DFT results

Compound & Case & Functional & Remark & Atomic p spin population ρ$_p$ (PAW sphere) [electrons] \\
\hline
theta-Al$_2$O$_3$ & (N$_{\mathrm{O}}$–H$_{\mathrm{i}}$) defect complex, charge -1, spin 1/2, on the O site with 3 Al at a mean 1.83 Å, about Cs symmetry, nucleus: O with 3 Al at 1.79 to 1.86 Å, 2.39 Å from the atom with the most spin, mean of 2 alike & DFT-HSE06 & this charge is never the stable one & 0.020 \\